Simulation summary

Q: What does PET-OMAD-S (machine-learned potential) give for ZnBeS2 [Cm]?
A: The K0 is 84 GPa.

Task: estimate the DFT-r2SCAN result for Cu3AsSe4 [P-43m].
Answer: K0 69 GPa

Q: What does PET-MAD-S 1.6 (machine-learned potential) give for Zn4CsP2As [P4/mmm]?
A: The lowest zone-centre optic mode frequency (negative when imaginary) is 51.88 cm^-1.

Task: estimate the DFT-HSE06 result for Pb4GeSn3 [Cmm2] (+1.2% uniaxial strain along [001]).
Answer: computed E_gap 0.0 eV

Task: estimate the DFT-HSE06 result for Ca3Te2Se [Immm].
Answer: atomic volume 30 A^3/atom

Task: estimate the DFT-PBEsol result for CaFe2O4-type strontium indium oxide (+2.4% uniaxial strain along [001]) (remark: without LO-TO splitting).
Answer: highest Γ-point phonon frequency 560 cm^-1

Q: What does SCAN give for Ru3WMo4 [I4/mmm]?
A: The electronic density of states near the Fermi level (within about 0.2 eV) is 1.286 states/eV per atom.

Q: What does PET-OMat-S (machine-learned potential) give for V3Mo5 [P4/mmm] (at 12 GPa)?
A: The lowest zone-centre optic mode frequency (negative when imaginary) is 71.01 cm^-1.